Simulation summary

[SOGGA] BaFeO3 (space group Pm-3m), Rb replacing Ba, substituted fraction x = 1/7 (remark: doubtful: it includes the strain energy of another functional's geometry): substitution energy = 4.5 eV
[SOGGA11] strontium hafnium oxide (SrHfO3) (space group Cmcm), Mg replacing Sr (4-fold site), substituted fraction x = 1/8: substitution energy = 2.0 eV
[PBEsol] Al11LaMn (space group P-1), Zn replacing Al (next to 10 Al), substituted fraction x = 1/22: substitution energy = -0.2 eV
[PET-OMat-S (machine-learned potential)] IrTa (space group Pmma), In replacing Ta (site 1 of 2), substituted fraction x = 1/12: substitution energy = 1.3 eV